We ran HSE06 on r2SCAN geometries on an O atom (bonded to 1 Ga and 2 Zn; 3.28 Å from the defect) at an O vacancy (charge +2; the missing O was bonded to 1 Ga and 3 Zn; nearest metals Ga at 2.5 Å, Zn at 2.6 Å, Zn at 2.7 Å, Zn at 2.8 Å and Ga at 3.6 Å) in amorphous oxide of Ga and Zn in the atomic ratio 1:1 (remark: such values missed their lab check; a learned potential made the glass; includes a lasting rearrangement of the glass) and found that its quadrupole coupling C_Q of ¹⁷O is 5.69 MHz.

We ran transition-state theory on ωB97M-V//r2SCAN+rVV10 on (1,3-cyclohexadiene)(p-cymene)ruthenium adsorbed on a full inhibitor layer of acetic acid (bound by AcOH + OH* → C2H3O2* + H2O; 0.7 per nm²) on methyl-functionalized amorphous SiO2 (model of SiOCH) with 2.8 Si-CH3/nm² and 1.4 OH/nm² (1.45 nm² supercell) (remark: not checked against measurements; one patch of a glass that a learned potential made; the slab may have a lower form; with estimated vibrations) and found that its Arrhenius activation energy of molecular desorption (250 °C) is 0.78 eV, its log10 of the rate constant of molecular desorption in s⁻¹ (150 °C) is 9.7, its log10 of the rate constant of molecular desorption in s⁻¹ (250 °C) is 11.5 and its log10 of the rate constant of molecular desorption in s⁻¹ (350 °C) is 12.6.

When gaseous TiOI2 (name: diiodooxotitanium) is calculated with B2GP-PLYP-D3(BJ)//ωB97X-D3(BJ) (remark: not checked against measurements), the vertical ionization energy is 9.73 eV, the adiabatic ionization energy (the cation is rearranged) is 9.26 eV and the adiabatic electron affinity is 2.56 eV.

When scission of surface-bound CHCCHCO into surface-bound CHCCH and CO on Rh(111) is calculated with harmonic transition-state theory on RPBE//rev-vdW-DF2, the log10 of the forward rate constant in s⁻¹ (200 °C) is 8.9, the log10 of the forward rate constant in s⁻¹ (300 °C) is 9.8, the log10 of the forward rate constant in s⁻¹ (400 °C) is 10.5, the log10 of the backward rate constant in s⁻¹ (300 °C, per site at unit coverages) is 0.8 and the log10 of the reaction probability per collision from the gas (300 °C) is 0.0.

We ran G0W0@r2SCAN + r2SCAN relaxation energies on Cr on Zr's site in monoclinic ZrO2 in P21/c (remark: less sure for a partly filled d or f shell; the host's gap may be too narrow; not converged with the cell's size; not checked against measurements) and found that its transition level above valence band (+2/+1) is 0.92 eV.

We ran DFT-r2SCAN on an O atom (bonded to 3 In and 1 Ga; 2.96 Å from the defect) at interstitial H (charge -1; as H on metal; nearest metals In at 1.7 Å, In at 2.1 Å, Zn at 2.5 Å, In at 3.2 Å and In at 3.4 Å) in In-Ga-Zn oxide (amorphous, 2:1:1 metal atomic ratio) (remark: not checked against measurements; a learned potential made the glass; usually not the lowest form at this charge; includes a lasting rearrangement of the glass; without the cell's charged background, about 0.2 eV higher per unit of positive charge; with the core hole its sign may differ) and found that its initial-state O 1s binding-energy shift (relative to its element's mean in the defect-free film) is 0.31 eV and its initial-state O 1s binding-energy shift (relative to the same atom without the defect) is 0.22 eV.

When the gas-phase dissociative electron attachment e⁻ + hfac → CF3C(O)CHCO + CF3⁻ (parent molecule: the neutral radical of the hexafluoroacetylacetonato ligand) is calculated with r2SCAN-D4//ωB97X-D3(BJ) (remark: not checked against measurements), the thermochemical threshold energy at 0 K is -0.64 eV.

We ran r2SCAN+rVV10 on wurtzite GaN co-doped with Li (2.08% of cation sites) and Zr (4.17% of cation sites) (stress-free, single Ga45Zr2LiN48 special quasirandom structure, collective polarization reversal through the hexagonal-BN-like intermediate) (remark: not checked against measurements) and found that its switching barrier is 411.5 meV per formula unit, its energy of the reversed state relative to the start, with the dopants left in place is -1.2 meV per formula unit and its spontaneous polarization (half the charge switched along c) is 131.4 μC/cm².